Simulation summary

Within HSE, HgCd₃Se₄ [P-43m, No. 215] (with the lattice vectors of HgZn₃Se₄) is found to have a calculated band gap Eg of 1.38 eV. B₂Al₂N₃As [Cmm2, No. 35] was studied in MACE-MPA-0 (machine-learned potential), where its volume equals 10.5 Å³ per atom. Within r²SCAN, In₂GaAlSb₄ [P-4m2, No. 115] is found to have a harmonic mean of the directional hole effective masses of 0.076 mₑ. MgSnSb2 [I-42d] was studied in PET-OMAD-S (machine-learned potential), where its modulus of rigidity (Hill average) equals 19.22 GPa, its VRH-averaged elastic modulus E equals 50.14 GPa, its elastic constant C11 equals 61.61 GPa, its elastic constant C12 equals 35.09 GPa, its elastic constant C13 equals 33.58 GPa and its elastic constant C33 equals 56.94 GPa.